Calculated properties

compound & space group & method & remark & ΔE_mix vs. Cm BiSbSeTe2 and Cm BiSbSTe2 [meV atom⁻¹] \\
\hline
ordered BiSbSe0.5S0.5Te2 & Cm, No. 8 & LAK & doubtful: it includes the strain energy of another functional's geometry & 1.383 \\